Computed values

1. the reaction CH3OH* → CH2OH* + H* on Hf/N-terminated HfN(100): r2SCAN+rVV10//rev-vdW-DF2 (remark: the same calculation in rev-vdW-DF2 missed its lab check) activation barrier from the adsorbed reactant 1.40 eV, energy of the transition state relative to the gas-phase reactant 0.37 eV
2. reaction Al(iPr-amd)Cl* → AlCl* + iPr-amd* on Al-terminated Ni2Al3(10-11), iPr-amd: N,N'-diisopropylacetamidinate: RPBE//rev-vdW-DF2 activation barrier from the adsorbed reactant 0.90 eV